First-principles data

HfSeS [P3m1]
functional: HSE06
calculated single-layer band gap: 1.58 eV

Bi₂PtPdSr [P2₁/m], (100) slab, terminated by Bi over SrPdBi
functional: r2SCAN+rVV10
work function Φ: 3.87 eV

CeSn3 [Pm-3m], (110) surface, ending in half a plane of Sn over CeSn
functional: r2SCAN
specific surface energy: 0.71 J/m²

CaSeO₄ [Cmce], (110) slab, terminated by O over O and CaSe
functional: r2SCAN
change in distance of the outermost O atoms from the slab midplane on relaxation: 0.04 Å

NbGaO₄ [C2/m], Oᵢ
functional: r2SCAN with HSE06 band edges
300 K emission peak width (FWHM) for capture of a VBM hole by the -2 charge state: 0.66 eV

alpha-GaN, Mn(Ga)-O(N) associate
functional: HSE06
binding energy E_b (> 0 is attractive) for (Mn(Ga)-O(N))⁺² formed from Mn(Ga)⁺¹ + O(N)⁺¹: -0.22 eV
binding energy E_b (> 0 is attractive) for (Mn(Ga)-O(N))⁺¹ formed from Mn(Ga)⁰ + O(N)⁺¹: 0.37 eV
binding energy E_b (> 0 is attractive) for (Mn(Ga)-O(N))⁰ formed from Mn(Ga)⁻¹ + O(N)⁺¹: 0.91 eV

Na₂KP₃O₉ [P1̄], Vac(K)
functional: r2SCAN with HSE06 band edges
remark: further charges may be stable
acceptor level (0/-1) above E_v: 1.93 eV
acceptor level (0/-1) below E_c: 5.23 eV

VZn₂BiO₆ [P1̄], Va(O), 2i site at (0.44, 0.62, 0.19), under the growth conditions most favorable for the defect
functional: r2SCAN with HSE06 band edges
defect formation energy at the valence band maximum (q = +2): -3.68 eV
defect formation energy at the valence band maximum (q = +1): -0.98 eV